Calculated properties

According to MACE-MPA-0 (machine-learned potential), Ti2CuAl3 in P-6m2 has a volume of 15.1 Å³ per atom.
At the DFT-HSE06 level, PbSeS in P2/m (1 + 1 superlattice) shows a volume of 30.1 Å³ per atom.